Simulation summary

Within r²SCAN, Clᵢ diffusion in GaAs (gallium monoarsenide) (path: the lowest for long-range travel, charge +1) (remark: a rival form or path lies close; this method missed its lab check) is found to have a migration barrier at a hydrostatic volumetric strain of -1.5% of 1.200 eV, a migration barrier at a hydrostatic volumetric strain of +1.5% of 1.146 eV, an E_m at -2% biaxial (001) in-plane strain, most favourable orientation of 1.070 eV, an E_m at +2% biaxial (001) in-plane strain, most favourable orientation of 1.070 eV, a migration energy at -1% strain under uniaxial stress along [110], most favorable orientation of 1.201 eV and a migration energy at +1% strain under uniaxial stress along [110], most favorable orientation of 1.200 eV.
Within rev-vdW-DF2//r²SCAN+rVV10, the reaction [C5H7O2]* + MoCl5 → Cl* + [C5H7O2]MoCl4* at a full inhibitor layer of acetylacetone (enol) (bound by Hacac + OH* → C5H7O2* + H2O; 3.0 per nm²), less one molecule per cell, on hydroxylated monoclinic ZrO₂(1̄11) with 4.5 bridging OH nm⁻² (surface cell area 1.33 nm²) (remark: not checked against measurements; other bonds change too; the reference layer relaxed to a lower form) is found to have a ΔE, separated reactants → adsorbed products of 0.10 eV.
one magnesium atom incorporated on the cobalt sublattice of CoSi at 3.0 Å below the Co/Si-terminated (100) face was studied in r²SCAN+rVV10 on rescaled rev-vdW-DF2 geometries (remark: the same calculation in rev-vdW-DF2 missed its lab check on pure metals; the slab may have a lower magnetic state), where its impurity segregation energy, E(this site) − E(same site type 4.3 Å deep) equals -0.48 eV.
the fourth transition state in the aqueous cleavage of the Si-N bond of Si(NH2)3-N(CH3)2 (a cluster model of SiCN) by water (helped by H3PO4) (3 further explicit waters, etchant at 1 mol/L, associative path; at this point: Si-O breaks) was studied in ωB97M-V/SMD//B3LYP-D4, where its Si-N WBO (bond to leaving group) equals 0.48, its IAO charge on the central Si atom equals 1.72 e and its IAO atomic charge on the departing N atom equals -0.47 e.
the gas-phase ion-pair formation e⁻ + SiH3(OtBu) → SiH2(OtBu)⁺ + H⁻ + e⁻ was studied in ωB97M-V//ωB97X-D3(BJ) (remark: not checked against measurements), where its E_th (thermochemical, 0 K) equals 9.71 eV.
Within binary-encounter-Bethe (BEB) theory on Hartree-Fock orbitals with an ωB97M-V threshold, gaseous RuOBr3 (name: tribromooxoruthenium) (remark: not checked against measurements; Hartree-Fock's electronic state may differ from DFT's) is found to have a total electron-impact ionization cross section at 70 eV of 16.3 Å², a total electron-impact ionization cross section at 100 eV of 15.7 Å², a total electron-impact ionization cross section at 200 eV of 12.4 Å², a total electron-impact ionization cross section at 500 eV of 7.23 Å² and a total electron-impact ionization cross section at 1000 eV of 4.38 Å².
Within r²SCAN+rVV10, the reaction O-H* + B2H6 → O-BH2* + BH3* + H2 (with further changes of bonds) on methylated a-SiO₂ representing SiOCH, with surface densities of 2.8 nm⁻² for Si-CH₃ and 1.4 nm⁻² for OH (surface cell area 1.45 nm²) (remark: not checked against measurements; one patch of a glass that a learned potential made; the slab may have a lower form) is found to have a reaction energy between isolated reactants and isolated products, surface annealed of 0.17 eV.
The P(C) defect in 4H-carborundum [#186] (4H polytype, charge +1, on the C site with 4 Si at 1.89 Å, atom: Si with 3 C at 1.85 Å and 1 P at 2.15 Å, 2.1 Å from the defect) was studied in r²SCAN ΔSCF (remark: such values missed their lab check; the frozen core may make Si's shifts 10 to 20% too large), where its Si 2p core-level shift relative to the same site in the perfect crystal equals 0.42 eV, its Si 2p XPS chemical shift vs. the mean of all silicon sites in the defect-free crystal equals 0.40 eV, its initial-state Si 2p binding-energy shift with respect to the corresponding site in the pristine crystal equals 0.48 eV and its core-hole screening component of the silicon 2p XPS chemical shift vs. the same crystallographic site in the defect-free crystal equals -0.06 eV.
A C atom (in C5HF6O2; bonded to 3 F and C; one of 2 alike) of reacted hexafluoroacetylacetone (enol) (split into C5HF6O2 (on Ti) and H (on O)) on clean anatase TiO₂(101) surface (adsorption density 0.86 nm⁻²) was studied in r²SCAN ΔSCF on r²SCAN+rVV10 geometries (remark: not checked against measurements; other products may be lower), where its chemical shift of the carbon 1s binding energy relative to carbon bound to 3 F and C in Hhfac vapour, with its heavy neighbours 1.32, 1.34, 1.35 and 1.54 Å away equals -1.13 eV, its initial-state part of the C 1s shift (relative to C bonded to 3 F and C in gaseous Hhfac, 1.32, 1.34, 1.35 and 1.54 Å from its heavy neighbours) equals 0.02 eV and its final-state (screening) part of the C 1s shift (relative to C bonded to 3 F and C in gaseous Hhfac, 1.32, 1.34, 1.35 and 1.54 Å from its heavy neighbours) equals -1.15 eV.
Within RPBE//rev-vdW-DF2, CH₂NH on Si-terminated NbSi₂(101̄2) (remark: the same calculation in rev-vdW-DF2 missed its lab check on binding energies) is found to have a harmonic free energy of adsorption at 10 Pa and 200 °C of 0.24 eV, a harmonic free energy of adsorption at 10 Pa and 300 °C of 0.51 eV and a harmonic free energy of adsorption at 10 Pa and 400 °C of 0.78 eV.
Within r²SCAN+rVV10, a shorted MIM structure with rhodium-terminated RhAl(001) plates and a (001)-oriented P4mm PbTiO₃ insulator (17 cation planes thick, ending in TiO2, CsCl-type RhAl strained to fit the film, abrupt single-domain model, at the interface that the polarization points toward) (remark: not checked against measurements; the electrode is strained by up to 7.8%) is found to have a film–electrode spacing, measured from the outermost cations to the first electrode plane of 1.91 angstrom, a rumpling of the electrode's first atomic plane of 0.00 angstrom, an areal charge density σ of the nearer electrode half from Bader analysis of -0.69 e/nm², an average Bader charge of the film's outermost O atoms of -1.20 e and a greatest out-of-plane protrusion of the film's O atoms past its interfacial cation layer of -0.25 angstrom.
Within HSE06 (relaxed in HSE06), N on O's site in amorphous In-Zn oxide (In:Zn = 1:2) (at an O site originally bonded to Zn at 1.95 Å, Zn at 2.03 Å, In at 2.12 Å, In at 2.51 Å, Fermi level at the conduction band minimum, against ½N2 and ½O2) (remark: a learned potential made the glass; not checked against measurements, and a related check on crystals missed; one site in one model) is found to have a charged-state formation energy (q = 0) of 4.65 eV and a charged-state formation energy (q = -1) of 4.21 eV.
N bound to the Au vacancy in AuAl₂ (gold dialuminide) [#225] (N neighboring 4 Al, incl. Au vacancy formation, μ_N from NH₃ with H₂ as product, μ_Au from pure Au) was studied in r²SCAN (remark: not checked against measurements), where its solution energy without ZPE correction equals 2.97 eV and its E_sol (with ZPE) equals 2.53 eV.
the bond-breaking step that turns adsorbed CHNC(CH₃)NCH into adsorbed CHNC(CH₃)NC plus hydrogen adatom on Al/Co-terminated CoAl(110) was studied in optB88-vdW//rev-vdW-DF2 (remark: the same calculation in rev-vdW-DF2 missed its lab check), where its activation barrier relative to the adsorbed reactant equals 0.33 eV.
Within r²SCAN + transition-state theory with a kT/h prefactor, a Ge dangling bond back-bonded to three Ge atoms near the nitrided GeO₂/Ge(001) interface (0.9 Å into the Ge from interface 2, total charge 0, reaction: Ge• + H2 → Ge-H + H) (remark: one path at one site in one model; the released atom ends up bonded, not free; not checked against measurements) is found to have a log10 of the forward rate constant (s⁻¹) from the ZPE-corrected barrier at 125 °C of -5.8, a log10 of the forward rate constant (s⁻¹) from the ZPE-corrected barrier at 400 °C of 2.1, a decadic logarithm of the ZPVE-corrected rate constant of the reverse reaction in s⁻¹ at 125 °C of 5.5 and a decadic logarithm of the ZPVE-corrected rate constant of the reverse reaction in s⁻¹ at 400 °C of 8.8.
One impact of a neutral 5 eV H atom on bare W(110) (incident along the normal, aimed at a point 0.1 Å from the highest W atom, on a line that passes 0.10 Å from W at the top and 1.48 Å from W 2.1 Å below the top, slab at 0 K, at the moment of the greatest force on the projectile) was studied in r²SCAN (remark: not checked against measurements; one trajectory, not a mean; leaves out the loss to the electrons, which may be larger), where its PE vs. resting slab + distant projectile equals 5.02 eV.
The reaction NH2* + imidazole → N2C3H3* + NH3 on NH₂/NH-terminated amorphous Si₃N₄ (4.3 NH₂/nm², 4.3 NH/nm²) (surface cell area 1.16 nm²) was studied in r²SCAN+rVV10 (remark: not checked against measurements; its edge-sharing tetrahedra may be unusually reactive; one patch of a glass that a learned potential made; other bonds change too; the slab has a lower form), where its ΔE, separated reactants → adsorbed products equals -0.60 eV, its reaction energy from the separated reactants to the separated products equals -0.41 eV and its desorption energy of the gaseous by-product equals 0.19 eV.
Al on Mg's site in MgO [Fm-3m] (charge +1, no free-carrier scattering, 1e20 defects/cm³) was studied in PBEsol (partly with r²SCAN force constants) + T-matrix and Boltzmann transport (remark: the same calculation in r2SCAN missed its lab check on dopants that give free carriers; the defect's scattering is probably a little low), where its phonon thermal conductivity at 300 K with defect-induced force-constant changes but no mass difference equals 49.5 W m-1 K-1.
α-PbO2-type TiO2 with 1 Zn for Ti and 1 O vacancy in 16 formula units (lowest arrangement found, stress-free) was studied in DFT-LDA (remark: the same calculation in r2SCAN+rVV10 missed its lab check; these methods wrongly put other TiO2 phases below rutile; the α-PbO2-type cell's phonons weren't tested), where its total energy with respect to the rutile phase equals 7.3 meV per formula unit.
scission of chemisorbed SiBr into Br and Si adatoms on Si-terminated TaSi₂(101̄2) was studied in harmonic transition-state theory on r²SCAN+rVV10//rev-vdW-DF2 (remark: the same calculation in rev-vdW-DF2 missed its lab check on barriers; the saddle has no imaginary mode on a rigid slab; an earlier saddle may be higher), where its log10 of the forward rate coefficient in s⁻¹ at 200 °C equals 4.7, its log10 of the forward rate coefficient in s⁻¹ at 300 °C equals 6.1, its log10 of the forward rate coefficient in s⁻¹ at 400 °C equals 7.0 and its log10 k_b (s⁻¹ per site, unit coverages) at 300 °C equals 4.7.
Within scalar-relativistic CCSD(T), an isolated system of one neutral titanium atom and one neutral barium atom (lowest state found, referenced to the free atoms) (remark: not checked against measurements) is found to have an interaction energy at a separation of 0.4 Å of 3722.3 eV, an interaction energy at a separation of 0.45 Å of 2710.1 eV, an interaction energy at a separation of 0.5 Å of 1980.9 eV, an interaction energy at a separation of 0.6 Å of 1085.4 eV, an interaction energy at a separation of 0.7 Å of 642.1 eV and an interaction energy at a separation of 0.8 Å of 407.7 eV.
A surface O atom (bonded to H and 2 Hf, and to Hf of the adsorbate; 0.5 Å below the adsorbate-free surface's top heavy atom) beside reacted HfI4 (split into HfI3 (on Hf and O) and I (on Hf)) on hydroxylated monoclinic HfO2(-111), with 2.3 terminal OH and 2.3 bridging OH per nm² (coverage 0.76 per nm²) was studied in HSE06 ΔSCF on r²SCAN+rVV10 geometries (remark: its lab check passed, but had no case like this; other products may be lower), where its binding energy E_b of the oxygen 1s level with respect to the vacuum level of the surface without adsorbates (calibrated to one measured line) equals 537.45 eV and its O 1s core-level shift with respect to the substrate line equals 2.25 eV.
An O atom (in CH3O2; bonded to C, and to Si of the surface) of reacted HCOOH (turned into CH3O2 (with H from the slab, on Si)) on Si0.5Ge0.5(100)-(2×1), with one H on each dimer atom (coverage 0.82 per nm²) was studied in HSE06 ΔSCF on r²SCAN+rVV10 geometries (remark: one random arrangement of the alloy; other products may be lower), where its binding energy E_b of the oxygen 1s level with respect to the vacuum level of the surface without adsorbates (calibrated to one measured line) equals 536.28 eV.
Lu-doped wurtzite AlN with Lu on 4.17% of cation sites (zero stress, one Al₄₆Lu₂N₄₈ SQS supercell, coherent switching path through the planar layered-hexagonal structure) was studied in HSE06 on r²SCAN+rVV10 geometries (remark: not checked against measurements), where its ΔE_sw (switching barrier) equals 215.6 meV per formula unit.